Computed values

When Zr₂MoC₂ in P-6m2, #187 is calculated with HSE12, the computed band gap is 0.00 eV.